Calculated properties

At the PBEsol level, a (001) slab of orthorhombic Al2SiO5 in Cmcm (film 13.6 angstroms in thickness) shows an E_vac − E_VBM of 7.85 eV.